Calculated properties

Q: What does DFT-PBE give for Mn3NRh [Pm-3m] (pressurized to 6 GPa) (remark: without LO-TO splitting)?
A: The top zone-centre optical mode is 587 1/cm.